Calculated properties

Zr$_{5}$Sn$_{3}$B [No. 193] was studied in DFT (PBEsol), where its average linear CTE at 300 K from full quasi-harmonic PBEsol calculations equals 8.1 ppm/°C and its magnitude ratio of negative to positive mode contributions to the CTE at 300 K (PBEsol) equals 0.0 %.